Computed values

Calculations on NbPtCu (P-6m2, no. 187) with r2SCAN yield a PDOS(EF) of niobium 4d orbitals per eV per atom of Nb of 1.12, a PDOS(EF) of platinum 5d orbitals per eV per atom of Pt of 0.34 and a PDOS(EF) of copper 3d orbitals per eV per atom of Cu of 0.11.